Calculated properties

Task: estimate the r2SCAN meta-GGA result for an O atom (bonded to 2 In and 1 Ga; 2.21 Å from the defect) at an O vacancy holding two H (charge 0; as two H on metals; the missing O was bonded to 3 In and 1 Zn; nearest metals In at 1.8 Å, Zn at 2.0 Å, In at 2.2 Å, In at 2.6 Å and Ga at 3.5 Å) in amorphous InGaZnO4 (remark: such values missed their lab check; a learned potential made the glass; includes a lasting rearrangement of the glass).
Answer: quadrupole coupling C_Q of ¹⁷O 6.54 MHz and field-gradient asymmetry η 0.07

Task: estimate the DD-r²SCAN result for Sr at the Hf position (SrHf) in baddeleyite-type HfO2 (M_tot = 1 μ_B at q = +1, M_tot = 0 μ_B at q = 0, metastable state at q = 0).
Answer: transition level above valence band (+1/0) 1.12 eV and transition level below conduction band (+1/0) 5.46 eV

Task: estimate the rev-vdW-DF2 result for Ru(cyclo[CCHCHCHCH])(C2H5)(CO)2* on the Ru(10-11) surface (remark: a ligand is bound by another atom than usual; a pose with a barely broken bond is lower; some starts fell apart, so it may be short-lived).
Answer: shortest bond from adsorbate Ru to surface Ru 2.59 Å, shortest bond from adsorbate C to surface Ru 2.04 Å, shortest bond from adsorbate O to surface Ru 2.37 Å, longest Ru-C bond length within the adsorbate 2.09 Å, longest C-C bond length within the adsorbate 1.52 Å and Ru-O bond length within the adsorbate 2.26 Å

Task: estimate the harmonic transition-state theory on optB88-vdW//rev-vdW-DF2 result for the reaction CH3C(N)NH* → CH3C(N)N* + H* on Al/Co-terminated CoAl(110) (remark: the same calculation in rev-vdW-DF2 missed its lab check on barriers).
Answer: log10 of the forward rate constant in s⁻¹ (200 °C) 4.6, log10 of the forward rate constant in s⁻¹ (300 °C) 6.1, log10 of the forward rate constant in s⁻¹ (400 °C) 7.2 and log10 of the backward rate constant in s⁻¹ (300 °C, per site at unit coverages) 2.3

Task: estimate the HISS result for a Si dangling bond (backed by three Si, a centre of the Pb family) near the interface of SiO2/Si(001) (model 2) (1.1 Å into the Si from interface 1, total charge 0, reaction: Si• + H2 → Si-H + H) (remark: one path at one site in one model; the released atom ends up bonded, not free; the same calculation in HSE06 missed its lab check).
Answer: energy of the initial state relative to the neutral dangling bond alone and H2 in the gas 0.16 eV, energy of the transition state relative to the neutral dangling bond alone and H2 in the gas 1.24 eV and reaction energy from separated reactants to separated products 1.11 eV

Task: estimate the r2SCAN meta-GGA result for an O vacancy in a stack of amorphous SiO2 between Pt(111) electrodes (1.7 Å from the electrode's outer plane at interface 2, at a site bonded to 2 Pt + 1 Si, 9.9×10¹³ per cm²) (remark: one site in one model; includes a wider rearrangement of the stack; another form of the defect shifts it differently; only its sign was checked against measurements).
Answer: shift of the electron barrier (positive if the effective work function rises) -0.20 eV

Task: estimate the PBEsol (partly with r²SCAN force constants) + T-matrix and Boltzmann transport result for Mn on Mg's site in MgO [Fm-3m] (charge +2, 3 unpaired electrons, no free-carrier scattering, 1e20 defects/cm³, 300 K, relaxation-time approximation) (remark: the same calculation in r2SCAN missed its lab check on dopants that give free carriers; the defect's scattering is probably a little low; leaves out scattering by the defect's spin or reorientation).
Answer: phonon frequency (below which 50% of the heat is carried) 5.7 THz and phonon mean free path (below which 50% of the heat is carried) 33 nm

Task: estimate the r²SCAN-D4//ωB97X-D3(BJ) result for the vapor-phase elimination of atomic I from PI2 to give PI (remark: not checked against measurements).
Answer: bond dissociation energy at 0 K 2.08 eV

Task: estimate the r²SCAN on r²SCAN+rVV10 geometries result for a free-standing (001) slab of polar orthorhombic (Pca21) ZrO2 with 4 cation layers (2 × (2 F in place of one O) on each side of the 27 Å² cell, polar c-axis, sides named by the as-cut polarization direction) (remark: not checked against measurements).
Answer: energy of the crystal that it was cut from relative to the bulk monoclinic (P21/c) phase 50.0 meV per cation

Q: What does RPBE on r²SCAN geometries give for Au at the W position (AuW) in WSi2 [I4/mmm, #139] (chemical potentials bounded by the elemental phases or spontaneous vacancy formation, competing compounds not considered) (remark: not checked against measurements; may not be converged with the cell's size)?
A: The solution energy (W-rich, Au from bulk Au) is 3.69 eV and the solution energy (Si-rich, Au from bulk Au) is 2.78 eV.

Task: estimate the r²SCAN-D4/SMD//B3LYP-D4 with no outer waters result for the aqueous conversion of [Ag(C2H3O2)(H2O)2] (distorted T-shaped, singlet, ligand bound by 1 carboxyl O) to [Ag(C2H3O2)(H2O)] (linear, singlet, ligand bound by 1 carboxyl O) (balanced by liquid water; ligand, in any protonation state: acetate) (remark: not checked against measurements).
Answer: standard Gibbs energy change at 25 °C -6.5 kJ/mol

Q: What does PBEsol on r²SCAN geometries give for Al diffusing by the vacancy mechanism in TaN [P-6m2, #187] (substituting for N, as a complex with a vacant N site) (remark: not checked against measurements; an upper bound; activation energies built on it missed their lab check)?
A: The migration barrier (within the (001) plane) is 3.72 eV, the upper bound on the migration barrier (in all three dimensions) is 5.69 eV and the top of the highest hop in which the guest moves (above the lowest guest-vacancy pair) is 1.16 eV.

Q: What does RPBE//rev-vdW-DF2 give for the conversion of hexafluoroacetylacetonate and HCOOH to hexafluoroacetylacetone (enol) and HCOO on rhodium (211) (all species adsorbed) (Hhfac: hexafluoroacetylacetone (enol), hfac: hexafluoroacetylacetonate) (remark: the top lies below the separated reactants or products)?
A: The activation barrier from the separately adsorbed reactants is -0.21 eV.

Q: What does rev-vdW-DF2//r²SCAN+rVV10 give for atomic N adsorbed on GaN(0001), with NH2 on three in four of the top Ga atoms and NH3 on the rest (coverage 0.95 per nm², reacted: N2H2 (with NH2 from the surface, on Ga)) (remark: not checked against measurements; the slab has an unscreened polarization field; other products may be lower)?
A: The reactive adsorption energy from the gas (negative if exothermic) is -2.84 eV.

Q: What does r²SCAN-D4//ωB97X-D3(BJ) give for the gas-phase dissociative ionization e⁻ + Rh(CO)2(NO) → Rh(CO)2 + NO⁺ + 2 e⁻ (remark: not checked against measurements)?
A: The thermochemical threshold energy at 0 K is 11.91 eV.

Q: What does r²SCAN+rVV10 give for the etch step (*Si)SiCl3 + Cl(g) → *Si• + SiCl4(g) (Cl• breaking the last Si-Si back bond; once the site has reacted with 2 Cl2) on Si(100) 2×1 with both atoms of every dimer bearing one Cl (in-plane supercell area: 1.18 nm2) (remark: not checked against measurements; includes the strain of a crowded layer; its electronic state is in doubt; without the halogen atom's spin-orbit coupling)?
A: The reaction energy (from the separated reactants to the adsorbed products, before desorption) is -4.81 eV.